Relaxed structures from a DFT study of interstitial H near the interface of amorphous Al2O3 on SnO(001)

They can include metastable forms and reference structures, such as a clean host or a free molecule. Learned potentials proposed many of the starting structures, and made any amorphous part.

A periodic cell (Al50HO123Sn48, charge +1), relaxed in r2SCAN+rVV10:
222
Lattice="10.7281 0 0 0 10.7281 0 0 0 28.4067" pbc="T T T"
Sn 1.687 1.996 1.747
Sn 7.024 1.993 1.705
Sn 4.487 4.616 1.706
Sn 9.905 4.73 1.68
Sn 7.143 7.403 1.683
Sn 9.691 10.11 1.697
Sn 1.825 7.408 1.869
Sn 4.284 9.977 1.896
O 8.476 3.396 2.753
O 5.894 5.972 2.819
O 8.577 6.08 2.829
O 0.358 8.776 2.84
O 5.614 0.607 2.892
O 0.257 0.716 2.915
O 8.285 0.729 2.945
O 3.11 3.3 2.916
O 3.213 5.985 2.885
O 0.546 6.091 2.944
O 5.725 8.648 2.913
O 8.412 8.767 2.938
O 2.922 0.626 2.991
O 5.791 3.29 2.995
O 0.419 3.401 2.977
O 3.035 8.648 3.194
Sn 9.705 2.066 4.021
Sn 7.205 4.691 3.973
Sn 9.805 7.411 4.016
Sn 4.375 1.976 4.079
Sn 1.818 4.67 4.063
Sn 4.514 7.262 4.088
Sn 1.589 10.076 4.117
Sn 7.04 10.059 4.054
Sn 7.049 1.964 6.538
Sn 4.505 4.572 6.544
Sn 1.673 1.915 6.577
Sn 9.885 4.645 6.562
Sn 1.8 7.283 6.59
Sn 7.168 7.351 6.574
Sn 4.352 9.919 6.584
Sn 9.716 9.999 6.589
O 2.964 0.529 7.714
O 5.653 0.574 7.669
O 8.325 0.65 7.724
O 3.1 3.217 7.674
O 8.478 3.325 7.653
O 3.207 5.895 7.701
O 5.889 5.95 7.682
O 8.571 6.014 7.689
O 0.383 8.641 7.703
O 0.278 0.602 7.769
O 0.417 3.277 7.826
O 5.79 3.262 7.826
O 0.538 5.952 7.783
O 5.752 8.631 7.775
O 8.426 8.701 7.845
O 3.081 8.568 7.853
Sn 4.37 1.882 8.849
Sn 7.196 4.644 8.834
Sn 9.706 1.956 8.861
Sn 1.847 4.582 8.865
Sn 4.491 7.221 8.875
Sn 9.842 7.308 8.883
Sn 1.678 9.955 8.886
Sn 7.032 10.038 8.879
Sn 1.921 7.205 11.309
Sn 9.668 9.965 11.325
Sn 1.708 1.765 11.375
Sn 4.601 4.48 11.409
Sn 9.876 4.493 11.355
Sn 7.122 7.238 11.44
Sn 6.993 1.881 11.511
Sn 4.361 9.887 11.537
O 8.692 5.995 12.348
O 0.401 8.551 12.33
O 3.297 5.803 12.388
O 0.629 5.858 12.449
O 2.851 0.359 12.523
O 0.199 0.531 12.475
O 8.252 0.526 12.49
O 3.322 3.044 12.519
O 0.449 3.171 12.606
O 8.325 3.272 12.632
O 6.012 5.714 12.6
O 5.583 0.682 12.739
O 3.071 8.445 12.722
O 5.773 8.58 12.705
O 8.48 8.612 12.687
Sn 9.94 7.234 13.401
Sn 1.94 4.461 13.589
Sn 9.755 1.881 13.746
Sn 1.587 9.847 13.719
Sn 4.448 7.141 13.826
Sn 7.079 9.95 13.808
Sn 7.354 4.716 13.988
Sn 4.174 1.719 14.05
O 5.693 3.317 14.402
H 5.562 3.508 15.358
O 10.554 4.572 15.613
Al 10.478 6.539 15.898
O 1.585 6.264 16.056
O 3.163 8.798 16.361
Al 1.438 4.54 16.551
O 0.18 8.207 16.658
O 9.02 6.069 16.914
O 2.684 3.493 17.006
Al 1.96 7.729 16.951
Al 9.595 4.39 17.094
O 0.619 1.659 17.249
O 8.95 0.048 17.274
O 8.689 2.97 17.53
Al 3.925 9.8 17.541
O 5.894 4.035 17.556
Al 9.928 9.295 17.624
O 3.453 0.717 17.845
Al 9.759 1.526 17.845
Al 2.247 2.01 17.782
O 8.365 8.542 17.941
O 5.702 9.402 17.936
O 0.346 4.7 18.049
Al 7.387 10.215 18.149
Al 7.022 2.966 18.326
O 4.402 6.679 18.435
Al 8.41 6.852 18.372
O 6.749 1.23 18.65
O 1.774 7.099 18.634
Al 5.771 5.133 18.944
O 6.794 6.625 18.853
Al 5.575 7.897 18.935
O 3.079 9.323 19.042
O 0.027 9.434 19.195
Al 0.541 5.915 19.366
O 9.639 1.255 19.563
O 2.241 1.942 19.64
O 9.497 6.177 19.576
O 7.103 4.072 19.741
Al 3.277 6.158 19.663
Al 3.052 0.274 19.794
Al 1.629 8.573 19.915
O 7.724 10.125 19.937
O 1.937 5.011 20.169
Al 6.468 0.78 20.433
O 4.614 5.137 20.378
Al 9.575 10.078 20.432
O 4.604 0.58 20.615
O 5.72 8.393 20.662
Al 2.131 3.303 20.782
O 0.582 7.279 20.759
Al 10.017 2.035 21.046
O 3.035 7.368 20.992
O 1.941 10.001 21.059
O 8.969 8.469 21.282
O 6.281 2.299 21.38
Al 9.441 6.682 21.351
Al 7.274 3.892 21.527
Al 7.256 9.004 21.511
O 0.609 3.058 21.575
O 10.088 0.409 21.804
O 3.6 3.165 21.766
O 8.878 3.165 21.787
Al 4.662 1.79 21.937
O 7.885 5.805 21.859
Al 4.496 7.926 21.881
Al 1.513 6.431 22.065
O 6.885 10.681 22.076
Al 4.374 4.838 22.185
O 10.607 5.591 22.332
O 5.014 6.488 22.69
Al 2.13 9.49 22.724
Al 10.132 3.908 22.908
O 2.661 5.287 22.867
O 3.891 9.215 22.936
O 6.045 4.319 22.975
Al 6.752 6.333 23.12
O 6.925 8.233 23.072
O 1.524 7.853 23.209
Al 10.523 0.576 23.521
O 4.42 1.075 23.527
Al 7.41 0.603 23.595
O 1.389 10.621 23.817
O 10.508 2.297 23.903
O 7.319 2.263 24.1
O 8.973 10.67 24.101
O 9.134 4.405 24.32
Al 4.695 9.971 24.334
Al 5.891 3.346 24.649
O 4.025 3.67 24.617
Al 2.683 4.822 24.602
O 7.163 6.616 24.827
O 6.44 10.389 24.806
Al 1.473 7.446 24.919
Al 6.956 8.428 24.883
Al 3.759 1.83 25.065
O 1.094 4.299 25.161
O 5.157 8.399 25.243
Al 8.412 2.982 25.404
O 2.914 6.433 25.388
O 10.696 6.722 25.449
Al 0.511 2.544 25.548
O 3.622 10.605 25.605
O 2.119 1.835 25.672
Al 10.109 5.027 25.678
Al 1.705 0.004 25.785
O 1.446 8.915 25.793
O 10.713 0.586 25.948
O 5.318 2.027 25.862
O 7.003 4.017 25.88
Al 9.116 10.591 25.891
O 8.495 8.852 26.012
Al 7.086 5.7 26.334
Al 4.342 7.197 26.288
Al 6.339 0.734 26.412
O 8.043 1.175 26.408
O 9.878 3.321 26.428
Al 9.619 7.547 26.663
O 8.793 5.971 26.847
O 5.572 6.219 26.99
O 3.438 8.233 27.423
Al 3.904 9.988 27.357
Al 1.619 8.692 27.58
O 5.537 10.506 27.583
O 2.158 10.408 27.674
O 10.707 8.143 27.886

A periodic cell (Al50HO123Sn48, charge -1), relaxed in r2SCAN+rVV10:
222
Lattice="10.7281 0 0 0 10.7281 0 0 0 28.4067" pbc="T T T"
Sn 7.025 1.982 1.725
Sn 4.47 4.63 1.723
Sn 9.883 4.727 1.704
Sn 7.138 7.384 1.701
Sn 9.674 10.116 1.718
Sn 1.681 2.022 1.767
Sn 1.807 7.43 1.876
Sn 4.272 10.005 1.908
O 8.466 3.375 2.761
O 5.879 5.969 2.833
O 0.346 8.786 2.83
O 5.61 0.609 2.897
O 0.251 0.729 2.902
O 3.102 3.33 2.923
O 3.194 6.02 2.88
O 0.531 6.101 2.921
O 8.562 6.061 2.858
O 5.706 8.649 2.865
O 8.398 8.748 2.93
O 2.918 0.652 2.994
O 8.28 0.709 2.964
O 5.779 3.289 2.963
O 0.41 3.412 2.973
O 3.027 8.682 3.163
Sn 9.703 2.063 4.05
Sn 7.184 4.674 4.003
Sn 9.795 7.412 4.04
Sn 4.374 1.996 4.103
Sn 1.8 4.691 4.082
Sn 4.501 7.285 4.097
Sn 7.026 10.041 4.073
Sn 1.58 10.093 4.135
Sn 1.676 1.912 6.587
Sn 7.061 1.926 6.585
Sn 4.49 4.586 6.585
Sn 9.877 4.628 6.579
Sn 1.801 7.28 6.594
Sn 7.163 7.322 6.575
Sn 4.344 9.924 6.588
Sn 9.702 9.986 6.592
O 0.376 8.63 7.642
O 5.742 8.609 7.646
O 0.293 0.577 7.723
O 2.967 0.553 7.747
O 5.647 0.564 7.686
O 3.105 3.226 7.672
O 0.417 3.267 7.742
O 8.473 3.289 7.664
O 3.192 5.917 7.732
O 5.887 5.93 7.694
O 0.516 5.955 7.744
O 8.555 5.968 7.724
O 8.334 0.603 7.765
O 5.789 3.249 7.784
O 3.062 8.6 7.814
O 8.437 8.648 7.797
Sn 7.187 4.619 8.849
Sn 4.365 1.887 8.858
Sn 9.719 1.933 8.897
Sn 1.836 4.577 8.901
Sn 4.499 7.237 8.904
Sn 9.845 7.3 8.877
Sn 1.663 9.943 8.882
Sn 7.017 9.994 8.916
Sn 1.704 1.733 11.347
Sn 6.924 1.992 11.337
Sn 4.728 4.309 11.292
Sn 9.916 4.481 11.321
Sn 2.004 7.08 11.326
Sn 9.593 10.015 11.337
Sn 7.156 7.252 11.375
Sn 4.35 9.848 11.456
O 8.725 5.995 12.314
O 0.411 8.523 12.251
O 2.839 0.3 12.499
O 0.194 0.511 12.474
O 3.265 2.965 12.478
O 0.476 3.151 12.532
O 8.401 3.293 12.541
O 3.329 5.712 12.491
O 0.661 5.821 12.482
O 6.044 5.785 12.549
O 5.558 0.619 12.639
O 8.251 0.558 12.574
O 5.794 8.581 12.564
O 3.109 8.387 12.667
O 8.478 8.616 12.669
Sn 9.958 7.239 13.348
Sn 1.996 4.382 13.56
Sn 1.584 9.779 13.643
Sn 9.694 1.868 13.69
Sn 4.535 7.061 13.745
Sn 7.01 9.987 13.745
Sn 7.359 4.689 13.877
Sn 4.201 1.662 13.951
O 5.68 3.305 14.35
H 5.547 3.492 15.303
O 10.534 4.585 15.595
Al 10.46 6.537 15.844
O 1.571 6.27 16.034
O 3.146 8.81 16.404
Al 1.447 4.53 16.462
O 0.162 8.198 16.669
O 9.008 6.078 16.906
Al 1.938 7.726 16.922
O 2.674 3.531 17.077
Al 9.593 4.402 17.069
O 8.948 0.061 17.291
O 0.629 1.645 17.285
O 8.694 2.986 17.554
O 5.884 4.046 17.59
Al 9.926 9.304 17.614
Al 3.922 9.81 17.554
Al 9.761 1.54 17.848
Al 2.248 2.03 17.804
O 3.448 0.724 17.893
O 0.345 4.705 18.024
O 8.364 8.556 17.955
O 5.704 9.419 17.956
Al 7.387 10.225 18.147
Al 7.026 2.984 18.334
Al 8.414 6.859 18.358
O 4.425 6.677 18.454
O 1.788 7.105 18.63
O 6.752 1.247 18.666
O 6.808 6.64 18.88
Al 5.582 7.91 18.94
Al 5.772 5.152 18.957
O 3.112 9.324 19.08
O 0.033 9.446 19.19
Al 0.543 5.914 19.328
O 9.642 1.259 19.573
O 9.503 6.19 19.57
O 2.24 1.949 19.67
Al 3.272 6.164 19.654
Al 3.061 0.284 19.797
O 7.107 4.085 19.761
Al 1.63 8.583 19.903
O 7.725 10.136 19.943
O 1.928 5.025 20.184
Al 6.471 0.79 20.438
O 4.606 5.14 20.389
Al 9.582 10.095 20.422
O 4.608 0.589 20.633
O 5.726 8.403 20.673
Al 2.135 3.316 20.792
O 0.586 7.289 20.754
O 3.039 7.361 21.002
Al 10.026 2.042 21.051
O 1.933 10.004 21.065
Al 9.46 6.695 21.338
O 8.979 8.482 21.282
O 6.285 2.306 21.397
Al 7.281 3.899 21.535
Al 7.266 9.014 21.508
O 0.615 3.067 21.591
O 10.094 0.416 21.81
O 3.603 3.173 21.783
O 8.886 3.168 21.794
Al 4.665 1.797 21.948
O 7.9 5.813 21.865
Al 4.497 7.933 21.88
Al 1.524 6.433 22.048
O 6.89 10.687 22.082
Al 4.38 4.849 22.187
O 10.616 5.599 22.333
O 5.025 6.498 22.694
Al 2.13 9.488 22.724
Al 10.142 3.916 22.908
O 2.669 5.292 22.874
O 3.893 9.22 22.942
O 6.05 4.328 22.983
Al 6.765 6.345 23.117
O 6.943 8.241 23.072
O 1.529 7.851 23.207
Al 10.532 0.577 23.526
O 4.422 1.08 23.538
Al 7.417 0.604 23.599
O 1.397 10.619 23.823
O 10.513 2.297 23.911
O 7.323 2.265 24.099
O 8.981 10.671 24.105
O 9.142 4.404 24.32
Al 4.696 9.972 24.347
O 4.03 3.669 24.63
Al 2.69 4.824 24.606
Al 5.895 3.349 24.652
O 7.175 6.62 24.824
O 6.445 10.392 24.806
Al 1.478 7.446 24.917
Al 6.962 8.433 24.881
Al 3.767 1.825 25.082
O 1.101 4.297 25.165
O 5.163 8.395 25.231
Al 8.42 2.979 25.403
O 2.918 6.434 25.39
O 10.699 6.721 25.438
Al 0.518 2.541 25.554
O 3.635 10.612 25.624
O 2.125 1.834 25.68
Al 10.114 5.027 25.68
O 1.464 8.908 25.799
Al 1.718 10.724 25.805
O 10.722 0.583 25.949
O 5.33 2.03 25.869
O 7.014 4.018 25.877
Al 9.125 10.589 25.897
O 8.497 8.852 26.004
Al 7.092 5.701 26.33
Al 4.346 7.204 26.286
Al 6.351 0.735 26.417
O 8.055 1.18 26.397
O 9.884 3.321 26.427
Al 9.62 7.545 26.656
O 8.8 5.967 26.834
O 5.571 6.21 26.966
O 3.453 8.236 27.424
Al 3.913 9.993 27.409
Al 1.627 8.68 27.6
O 5.563 10.485 27.569
O 2.154 10.404 27.674
O 10.703 8.149 27.863

A periodic cell (Al50HO123Sn48, charge +1), relaxed in HSE06+D3(BJ):
222
Lattice="10.7281 0 0 0 10.7281 0 0 0 28.4067" pbc="T T T"
Sn 7.108 1.93 1.718
Sn 4.554 4.606 1.703
Sn 9.959 4.7 1.687
Sn 7.165 7.337 1.691
Sn 9.703 10.091 1.714
Sn 1.761 2.023 1.752
Sn 1.826 7.45 1.863
Sn 4.299 9.986 1.895
O 8.567 3.325 2.74
O 3.243 6.036 2.8
O 8.618 6.011 2.829
O 5.708 8.604 2.84
O 5.661 0.556 2.882
O 0.312 0.732 2.854
O 3.207 3.341 2.925
O 5.933 5.923 2.86
O 0.584 6.111 2.914
O 8.403 8.695 2.912
O 0.35 8.79 2.857
O 2.976 0.662 2.993
O 8.336 0.662 2.991
O 5.884 3.236 2.951
O 0.51 3.416 2.975
O 3.031 8.688 3.159
Sn 9.786 2.04 4.019
Sn 7.265 4.625 3.974
Sn 1.883 4.701 4.04
Sn 9.824 7.38 4.009
Sn 7.056 9.993 4.045
Sn 4.454 1.975 4.072
Sn 4.526 7.26 4.054
Sn 1.618 10.102 4.103
Sn 1.786 1.929 6.525
Sn 7.149 1.889 6.517
Sn 4.581 4.572 6.519
Sn 9.945 4.601 6.51
Sn 1.838 7.295 6.52
Sn 7.203 7.257 6.515
Sn 4.399 9.935 6.524
Sn 9.761 9.96 6.522
O 5.73 0.53 7.638
O 0.369 0.589 7.628
O 3.212 3.248 7.644
O 8.578 3.238 7.602
O 3.256 5.931 7.627
O 8.619 5.922 7.648
O 0.406 8.636 7.625
O 5.776 8.58 7.617
O 3.045 0.567 7.692
O 8.409 0.559 7.72
O 5.895 3.214 7.726
O 0.523 3.271 7.728
O 5.942 5.897 7.691
O 0.581 5.954 7.689
O 8.46 8.598 7.726
O 3.099 8.608 7.759
Sn 4.474 1.883 8.798
Sn 9.833 1.907 8.785
Sn 1.902 4.6 8.792
Sn 7.27 4.564 8.787
Sn 4.526 7.247 8.794
Sn 9.888 7.267 8.796
Sn 7.082 9.927 8.799
Sn 1.721 9.959 8.798
Sn 1.814 1.798 11.239
Sn 9.988 4.438 11.232
Sn 4.655 4.51 11.248
Sn 7.162 1.805 11.284
Sn 1.944 7.201 11.275
Sn 7.189 7.213 11.279
Sn 4.415 9.868 11.323
Sn 9.77 9.898 11.269
O 0.36 0.488 12.348
O 3.275 3.146 12.304
O 5.727 0.488 12.439
O 8.618 3.139 12.364
O 0.655 5.842 12.426
O 3.324 5.838 12.386
O 8.694 5.817 12.362
O 0.417 8.513 12.367
O 5.813 8.545 12.418
O 8.397 0.439 12.474
O 3.043 0.493 12.49
O 0.58 3.152 12.468
O 5.934 3.168 12.502
O 6.016 5.845 12.456
O 3.119 8.525 12.578
O 8.496 8.469 12.583
Sn 9.94 7.142 13.347
Sn 1.997 4.446 13.498
Sn 4.479 1.843 13.583
Sn 9.873 1.824 13.585
Sn 7.314 4.483 13.567
Sn 4.56 7.168 13.637
Sn 1.722 9.9 13.613
Sn 7.089 9.879 13.619
O 10.547 4.545 15.658
Al 10.444 6.505 15.873
O 1.55 6.255 16.09
O 3.102 8.802 16.46
Al 1.432 4.53 16.562
O 0.119 8.189 16.687
O 8.973 6.042 16.919
Al 1.89 7.724 16.968
O 2.726 3.554 17.14
Al 9.595 4.382 17.126
O 8.923 0.069 17.33
O 0.546 1.84 17.331
H 4.777 3.747 17.343
O 8.592 3.02 17.606
Al 9.89 9.296 17.648
Al 3.863 9.821 17.599
O 5.609 3.958 17.806
O 3.354 0.732 17.903
Al 9.697 1.561 17.901
Al 2.188 2.063 17.875
O 8.323 8.555 17.956
O 5.658 9.426 17.981
O 0.33 4.722 18.085
Al 7.356 10.209 18.181
Al 8.384 6.861 18.361
Al 6.983 2.948 18.454
O 4.402 6.635 18.548
O 6.69 1.238 18.694
O 1.761 7.117 18.675
O 6.764 6.652 18.855
Al 5.532 7.933 18.974
Al 5.693 5.245 19.143
O 3.087 9.334 19.126
O 10.718 9.457 19.217
Al 0.505 5.939 19.389
O 9.578 1.278 19.612
O 9.457 6.206 19.585
O 2.206 1.966 19.714
Al 3.208 6.187 19.744
O 7.028 4.139 19.759
Al 3.005 0.287 19.856
Al 1.603 8.589 19.951
O 7.677 10.134 19.965
O 1.885 5.033 20.222
Al 6.415 0.771 20.479
O 4.54 5.166 20.5
Al 9.538 10.089 20.464
O 4.562 0.608 20.653
O 5.684 8.386 20.703
Al 2.083 3.331 20.849
O 0.542 7.299 20.777
O 2.989 7.398 21.049
Al 9.973 2.039 21.1
O 1.889 10.018 21.088
O 8.923 8.481 21.301
O 6.242 2.326 21.368
Al 9.389 6.697 21.359
Al 7.218 9.018 21.541
O 0.551 3.084 21.604
Al 7.224 3.917 21.578
O 10.049 0.414 21.837
O 3.553 3.181 21.818
O 8.828 3.193 21.787
O 7.82 5.821 21.868
Al 4.46 7.936 21.936
Al 4.628 1.82 21.966
Al 1.45 6.45 22.098
O 6.84 10.697 22.098
Al 4.307 4.847 22.292
O 10.543 5.613 22.334
Al 2.087 9.496 22.75
O 4.961 6.501 22.759
Al 10.081 3.929 22.918
O 2.591 5.304 22.906
O 6 4.328 22.997
O 3.847 9.237 22.961
Al 6.707 6.359 23.144
O 6.876 8.247 23.087
O 1.474 7.867 23.232
O 4.392 1.098 23.544
Al 7.356 0.615 23.622
Al 10.479 0.579 23.571
O 1.352 10.634 23.825
O 10.447 2.311 23.899
O 7.266 2.28 24.098
O 8.913 10.672 24.101
O 9.087 4.419 24.32
Al 4.649 9.984 24.366
O 3.98 3.696 24.612
Al 2.627 4.839 24.641
Al 5.843 3.356 24.671
O 7.131 6.638 24.835
O 6.389 10.403 24.819
Al 1.428 7.459 24.942
Al 6.91 8.445 24.901
Al 3.712 1.834 25.076
O 1.04 4.309 25.171
O 5.115 8.413 25.245
Al 8.367 2.993 25.4
O 2.866 6.446 25.411
O 10.649 6.729 25.441
Al 0.461 2.559 25.538
O 3.582 10.638 25.621
O 2.067 1.851 25.664
Al 10.054 5.039 25.685
Al 1.666 0.013 25.799
O 1.417 8.928 25.801
O 10.66 0.59 25.898
O 5.268 2.055 25.871
O 6.964 4.033 25.878
Al 9.059 10.597 25.889
O 8.447 8.862 26.009
Al 7.044 5.715 26.337
Al 4.299 7.222 26.298
Al 6.29 0.76 26.421
O 7.996 1.189 26.391
O 9.829 3.326 26.418
Al 9.576 7.555 26.656
O 8.754 5.978 26.835
O 5.525 6.229 26.968
O 3.403 8.26 27.423
Al 3.855 10.014 27.403
Al 1.58 8.702 27.599
O 5.495 10.527 27.574
O 2.101 10.426 27.668
O 10.663 8.156 27.858

A periodic cell (Al50HO123Sn48, net moment 1 μB), relaxed in HSE06+D3(BJ):
222
Lattice="10.7281 0 0 0 10.7281 0 0 0 28.4067" pbc="T T T"
Sn 4.495 4.62 1.746
Sn 9.894 4.711 1.733
Sn 7.151 7.37 1.734
Sn 1.677 2.011 1.791
Sn 7.028 1.967 1.758
Sn 9.676 10.097 1.755
Sn 1.815 7.435 1.89
Sn 4.273 9.992 1.916
O 8.474 3.36 2.794
O 5.598 0.591 2.927
O 0.245 0.722 2.932
O 3.112 3.325 2.939
O 3.217 6.02 2.881
O 5.903 5.954 2.869
O 8.587 6.044 2.888
O 0.556 6.1 2.941
O 5.708 8.636 2.891
O 0.351 8.779 2.875
O 2.911 0.645 3.009
O 8.273 0.692 2.996
O 5.791 3.273 3.01
O 0.418 3.407 3.018
O 8.401 8.729 2.977
O 3.029 8.676 3.191
Sn 7.199 4.66 4.022
Sn 4.37 1.981 4.108
Sn 9.705 2.051 4.067
Sn 1.819 4.69 4.082
Sn 4.505 7.277 4.099
Sn 9.812 7.395 4.056
Sn 7.02 10.027 4.086
Sn 1.59 10.085 4.143
Sn 1.675 1.919 6.586
Sn 7.052 1.94 6.571
Sn 4.505 4.581 6.57
Sn 9.882 4.629 6.576
Sn 1.81 7.285 6.59
Sn 7.174 7.324 6.576
Sn 4.351 9.93 6.586
Sn 9.71 9.988 6.59
O 0.281 0.589 7.734
O 2.961 0.551 7.726
O 5.643 0.568 7.685
O 8.325 0.616 7.739
O 3.103 3.23 7.668
O 8.473 3.297 7.657
O 3.213 5.913 7.713
O 5.9 5.938 7.689
O 0.54 5.953 7.748
O 8.575 5.978 7.708
O 0.386 8.636 7.664
O 5.755 8.618 7.692
O 0.417 3.27 7.787
O 5.789 3.254 7.803
O 3.079 8.592 7.824
O 8.439 8.661 7.81
Sn 4.364 1.887 8.845
Sn 7.195 4.624 8.834
Sn 9.718 1.937 8.863
Sn 1.842 4.584 8.866
Sn 4.503 7.24 8.87
Sn 9.855 7.301 8.863
Sn 1.672 9.949 8.866
Sn 7.028 9.997 8.878
Sn 1.688 1.754 11.341
Sn 4.666 4.391 11.341
Sn 9.893 4.492 11.319
Sn 1.965 7.14 11.296
Sn 9.636 9.985 11.325
Sn 6.945 1.954 11.394
Sn 7.162 7.262 11.386
Sn 4.361 9.876 11.449
O 8.728 6.009 12.314
O 0.422 8.524 12.283
O 3.326 5.741 12.417
O 0.655 5.841 12.443
O 2.837 0.322 12.456
O 0.189 0.513 12.47
O 8.235 0.563 12.482
O 3.254 3.005 12.464
O 0.439 3.162 12.546
O 8.348 3.299 12.548
O 6.041 5.779 12.539
O 5.557 0.665 12.639
O 3.113 8.412 12.638
O 5.804 8.603 12.581
O 8.507 8.624 12.679
Sn 9.966 7.233 13.361
Sn 1.96 4.427 13.547
Sn 1.607 9.809 13.644
Sn 9.705 1.881 13.678
Sn 4.508 7.107 13.728
Sn 7.041 9.989 13.73
Sn 4.182 1.698 13.947
Sn 7.354 4.712 13.895
O 5.677 3.326 14.333
H 5.545 3.506 15.282
O 10.537 4.572 15.634
Al 10.46 6.529 15.876
O 1.565 6.266 16.058
O 3.14 8.8 16.41
Al 1.427 4.54 16.526
O 0.155 8.201 16.671
O 9.01 6.069 16.924
Al 1.929 7.728 16.946
O 2.649 3.486 17.021
Al 9.598 4.398 17.116
O 8.94 0.049 17.305
O 0.606 1.635 17.299
O 8.696 2.984 17.586
O 5.888 4.035 17.608
Al 9.919 9.295 17.639
Al 3.913 9.793 17.571
Al 2.229 2.01 17.802
O 3.429 0.707 17.883
Al 9.748 1.525 17.879
O 8.358 8.548 17.963
O 5.701 9.409 17.961
O 0.351 4.715 18.058
Al 7.384 10.218 18.173
Al 7.022 2.978 18.364
Al 8.412 6.857 18.376
O 4.42 6.679 18.464
O 1.783 7.11 18.642
O 6.754 1.239 18.683
O 6.803 6.631 18.874
Al 5.584 7.902 18.949
Al 5.77 5.145 18.971
O 3.101 9.323 19.086
O 0.026 9.437 19.204
Al 0.546 5.93 19.363
O 9.638 1.238 19.596
O 9.504 6.195 19.58
O 2.247 1.953 19.662
Al 3.276 6.172 19.672
Al 3.056 0.284 19.801
O 7.095 4.083 19.779
Al 1.631 8.583 19.917
O 7.722 10.127 19.957
O 1.934 5.031 20.189
O 4.601 5.139 20.389
Al 9.581 10.087 20.44
Al 6.463 0.781 20.451
O 4.603 0.597 20.628
O 5.727 8.395 20.674
Al 2.134 3.317 20.788
O 0.589 7.29 20.761
O 3.04 7.368 21.008
Al 10.025 2.024 21.07
O 1.937 10.005 21.064
Al 9.452 6.691 21.349
O 8.973 8.474 21.29
O 6.287 2.295 21.403
Al 7.278 3.889 21.548
Al 7.263 9.011 21.51
O 0.608 3.07 21.567
O 10.1 0.403 21.822
O 3.6 3.172 21.776
O 8.883 3.161 21.789
Al 4.663 1.801 21.943
O 7.902 5.808 21.874
Al 4.503 7.929 21.883
Al 1.526 6.43 22.05
O 6.876 10.679 22.083
Al 4.377 4.845 22.184
O 10.617 5.597 22.321
O 5.025 6.49 22.685
Al 2.135 9.479 22.718
Al 10.141 3.915 22.886
O 2.671 5.292 22.871
O 3.895 9.216 22.936
O 6.043 4.322 22.975
Al 6.759 6.346 23.108
O 6.928 8.238 23.066
O 1.536 7.845 23.203
Al 10.529 0.57 23.543
O 4.424 1.079 23.527
Al 7.401 0.609 23.592
O 1.397 10.61 23.808
O 10.52 2.299 23.881
O 7.319 2.267 24.096
O 8.96 10.676 24.085
O 9.149 4.402 24.302
Al 4.697 9.976 24.329
Al 5.89 3.345 24.643
O 4.027 3.666 24.619
Al 2.694 4.824 24.597
O 7.167 6.625 24.811
O 6.438 10.392 24.799
Al 1.488 7.44 24.908
Al 6.956 8.432 24.869
Al 3.763 1.825 25.061
O 1.106 4.299 25.152
O 5.162 8.405 25.233
Al 8.419 2.992 25.379
O 2.927 6.43 25.385
O 10.71 6.716 25.425
Al 0.52 2.55 25.515
O 3.629 10.614 25.598
O 2.118 1.829 25.654
Al 10.119 5.026 25.657
O 1.47 8.906 25.778
Al 1.711 10.723 25.766
O 10.709 0.57 25.891
O 5.322 2.033 25.855
O 7.011 4.024 25.859
Al 9.105 10.588 25.867
O 8.5 8.849 25.985
Al 7.095 5.707 26.311
Al 4.351 7.207 26.28
Al 6.337 0.735 26.404
O 8.042 1.165 26.399
O 9.886 3.316 26.399
Al 9.631 7.545 26.631
O 8.805 5.971 26.811
O 5.583 6.225 26.963
O 3.447 8.237 27.416
Al 3.9 9.994 27.36
Al 1.625 8.691 27.569
O 2.153 10.408 27.648
O 5.531 10.515 27.569
O 10.714 8.143 27.844
